Calculated properties

| Formula | Symmetry | System | Theory | Remark | Electron affinity χ [eV] |
|---|---|---|---|---|---|
| Rb2CdSnCl6 | R-3 | (10-10) surface, 8.7 Å film | TASK | - | 2.3 |
| monoclinic In4AlP2Sb3 | C2 | (100)-oriented surface, 4.9 Å slab | HSE12s+SOC | doubtful: the k-mesh, or the interpolation on it, may be too coarse | 4.5 |